{"formula": "N on O's site near the interface of amorphous SiO2 on amorphous InGaZnO4", "case": "0.3 Å into the amorphous SiO2 from interface 1, at a site bonded to 1 In + 1 Si + 1 Zn", "xc": "TASK", "remark": "one site in one model; a metastable level in HSE06; includes a wider rearrangement of the stack; not converged with the cell's size; the same calculation in HSE06 missed its lab check", "transition level above valence band of amorphous InGaZnO4 (+3/+2) [eV]": 1.36, "transition level above valence band of amorphous InGaZnO4 (+2/+1) [eV]": 0.71, "transition level above valence band of amorphous InGaZnO4 (0/-1) [eV]": 1.35}